Computed values

Task: estimate the HSE result for Tl₂TeCl₄Br₂ in I4/mmm.
Answer: calculated E_gap 2.94 eV

Task: estimate the r²SCAN result for coesite (SiO₂).
Answer: harmonic mean of the directional hole effective masses 3.487 m_0

Q: What does PET-MAD-S 1.6 (machine-learned potential) give for V3Ru3Ga2 in R3m (remark: without LO-TO splitting)?
A: The highest phonon wavenumber at q = 0 (without LO–TO splitting) is 280 1/cm.

Task: estimate the r²SCAN result for PbRuO₃ in P6₃/mmc.
Answer: atomic volume 12.6 Å3/atom

Q: What does HISS give for Ru6PtNi2 in P-3m1 (at 1.5 GPa)?
A: The atomic volume is 12.8 Å3/atom.

Task: estimate the G0W0+BSE result for MgZnS₂ in P4̄m2.
Answer: BSE refractive index at 589 nm 2.261

Task: estimate the SevenNet-0 (machine-learned potential) result for PtZn7 in Fm-3m (+0.5% biaxial strain in the (110) plane).
Answer: strain energy per atom 0.009 meV atom⁻¹ and direction-averaged in-plane stress σ_ip (positive for tension) 0.032 GPa

Q: What does HSE give for rhombohedral BiAlO₃?
A: The calculated minimum direct band gap is 4.215 eV.